Computed values

Zr4CsN5 [R-3m, no. 166]
functional: r²SCAN+rVV10
E_form: -1.70 eV/atom